* ordered Ba<sub>0.75</sub>Sr<sub>0.25</sub>MgF<sub>4</sub> (Cm, no. 8): DFT (r2SCAN) compression modulus 65 GPa